{"formula": "silicon carbide", "sg": "P63mc, No. 186", "case": "Si-site Mo impurity at the basal 90° Shockley partial dislocation with C core, 4H polytype, Burgers vector 1/3⟨1-100⟩, line along ⟨11-20⟩, glide plane (0001), core structure: glide set, with the single-period reconstruction, one defect per 12.3 Å of line", "xc": "r²SCAN", "remark": "this method missed its lab check in Si; the clean core has a lower form, which was corrected for", "defect–dislocation binding energy for q = 0, positive for attraction [eV]": 2.12, "defect–dislocation binding energy for q = +2, positive for attraction [eV]": 1.61, "defect–dislocation binding energy for q = +1, positive for attraction [eV]": 1.72}
{"formula": "carbon", "sg": "Fd-3m, No. 227", "case": "helium interstitial at the 30° Shockley partial, Burgers vector 1/6⟨112⟩, line along ⟨110⟩, glide plane (111), core structure: glide set, with its core atoms paired along the line, one defect per 10.1 Å of line", "xc": "r²SCAN", "remark": "this method missed its lab check in Si", "defect–dislocation binding energy for q = 0, positive for attraction [eV]": 3.46}
{"formula": "silicon", "sg": "Fd-3m, No. 227", "case": "Cr dopant on the Si lattice site at the positive (interstitial) Frank partial, Burgers vector 1/3⟨111⟩, line along ⟨110⟩, fault plane (111), core structure: 5/7 ring, with every atom fourfold, one defect per 15.4 Å of line", "xc": "r²SCAN", "remark": "this method missed its lab check", "binding energy to the dislocation (positive = attractive) at a Fermi level 0.16 eV above the VBM [eV]": 1.45, "binding energy to the dislocation (positive = attractive) at a Fermi level 0.42 eV above the VBM [eV]": 1.45}
{"formula": "germanium", "sg": "Fd-3m, No. 227", "case": "C_i at the Lomer dislocation, Burgers vector 1/2⟨110⟩, line along ⟨110⟩, glide plane (001), core structure: 5/7 ring, one defect per 16.1 Å of line", "xc": "r²SCAN", "remark": "this method missed its lab check in Si; may be much too strong, as the cell's other dislocations add to the shear; the clean dislocation would itself be charged; the crystal between the cell's cores is strongly sheared", "E_b to the dislocation, attraction positive, E_F − E_VBM = 12% of E_g, q = 0 at the core and +1 in the bulk [eV]": 1.60}